GaP (F-43m) at 6.25% Se occupancy of the P site (1.5×10²¹ Se atoms per cm³), without spin-orbit coupling, periodic arrangement of neutral dopant atoms, undoped bulk r2SCAN cell dimensions by DFT (r2SCAN) (remark: the same calculation in HSE06 missed its lab check; the sampled k-points may miss some valleys) => EF − E_VBM 2.170 eV, optical effective mass of the conduction electrons 0.402 m0, ωp (unscreened) 2.30 eV
θ-Al₂O₃, Al vacancy defect (Vac_Al), Al sublattice position coordinated by 4 O atoms, mean separation 1.77 Å, total spin magnetization 1 μB (charge state -2), 0 μB (charge state -3) by HISS (remark: an unsure charge correction; such values missed their lab check) => Franck–Condon shift dFC in charge state -2, from the geometry of charge state -3 1.59 eV, dimensionless Huang–Rhys coupling constant S for the defect relaxing in charge state -2 from its charge -3 geometry 23, effective vibrational energy ħΩ of the charge -2 state along the -2/-3 configuration coordinate 63 meV, Franck–Condon shift dFC in charge state -3, from the geometry of charge state -2 1.61 eV, dimensionless Huang–Rhys coupling constant S for the defect relaxing in charge state -3 from its charge -2 geometry 22, effective vibrational energy ħΩ of the charge -3 state along the -2/-3 configuration coordinate 68 meV